According to optB88-vdW//rev-vdW-DF2, SiH$_3$SiH$_2$* → SiH$_3$* + SiH$_2$* on hex. MoSi$_2$(10$\bar{1}$1) (Si-term.) (remark: the same calculation in rev-vdW-DF2 missed its lab check; a bond is so stretched that an adsorbate may be little more than its pieces; further bonds break past the saddle) has an E$_a$ from the adsorbed reactant of 0.31 eV.
According to r²SCAN, an O atom (bonded to 2 In and 1 Ga at 1.94 to 2.14 Å) in amorphous In-Ga-Zn-O (In:Ga:Zn = 1:2:1) (quenched sample no. 3, free of defects) (remark: such values missed their lab check; a learned potential made the glass) has an oxygen-17 quadrupolar coupling C_Q of 3.00 MHz and a η$_Q$ of 0.76.
At the ωB97M-V/SMD//B3LYP-D4 with no outer waters level, [FeF$_3$(OH)]²⁻ dissolved in water (distorted tetrahedral, quintet) shows a Fe–F Wiberg bond index (min) of 0.24, a largest Wiberg index of any bond between iron and fluorine of 0.25 and a WBI of the Fe–O(hydroxide) bond of 0.32.
According to transition-state theory on r2SCAN+rVV10, the reaction Hf(MeCp)2Me(OMe) → Hf(MeCp)2(OMe)* + Me* (Hf(MeCp)2Me(OMe) = methoxo(methyl)bis(methylcyclopentadienyl)hafnium) on pristine TiN(100) (10 Pa gas pressure, 1.16 nm² cell) (remark: this method missed its lab check on sticking probabilities; a higher saddle may lie on the way; crowded by its periodic images; the product can fall back, so it assumes a further step that takes 1 s) has a log10 of the net rate per site in s⁻¹ at 150 °C, for this reaction in the absence of competing ones of 2.2, a log10 of the net rate per site in s⁻¹ at 250 °C, for this reaction in the absence of competing ones of -1.4, a log10 of the net rate per site in s⁻¹ at 350 °C, for this reaction in the absence of competing ones of -3.9 and a log10 of the net rate per site in s⁻¹ at 450 °C, for this reaction in the absence of competing ones of -5.7.
According to PBEsol on rescaled r2SCAN geometries, the V_Al–Cl complex in rhodium aluminide (RhAl) in No. 221 (8 Rh and 6 Al around the Cl atom, energy to form the vacancy counted, Cl$_2$ gas as the Cl source, removed Al placed in a pure Al reservoir) (remark: not checked against measurements) has a solution energy E$_{sol}$ excluding zero-point energy of 4.30 eV and a ΔE$_{sol}$ (with r2SCAN ZPE correction) of 4.32 eV.
According to transition-state theory on HSE06-D3(BJ)//r2SCAN+rVV10 with a ωB97M-V cluster correction, the reaction H* + H* → H2(g) (recombinative desorption) at the two atoms of one dimer (Ge-H and Ge-H) on hydrogen-terminated Ge(001)-2×1 surface, in-plane strain −3.0% (positive = tensile) (2.41 nm² supercell) (remark: r2SCAN+rVV10 missed its lab check on barriers) has a log10 of the rate constant in s⁻¹ at 300 °C of -7.6, a log10 of the rate constant in s⁻¹ at 400 °C of -4.5 and a log10 of the rate constant in s⁻¹ at 500 °C of -2.1.
According to HSE, $\mathrm{F_{O}}$ in indium gallium zinc oxide (ZnInGaO$_4$) in No. 160 (ordered approximation, O position with 1 Ga + 3 Zn in the first coordination shell, net defect charge +1) (remark: its small supercell probably lowers the symmetry) has an on-site IFC of F (softest axis) of 3.4 eV/Å², an on-site IFC of F (intermediate axis) of 6.0 eV/Å² and an on-site IFC of F (stiffest axis) of 6.0 eV/Å².
At the rev-vdW-DF2 level, SiBr2 adsorbed on Si-terminated ZrSi2(021) (axes c < a < b) (remark: some starts fell apart, so it may be short-lived) shows a shortest adsorbate-surface Si-Si bond length of 2.40 Å, a minimum adsorbate–surface Si–Zr distance of 3.28 Å and a d$_{max}$(Br-Si) within the adsorbate of 2.30 Å.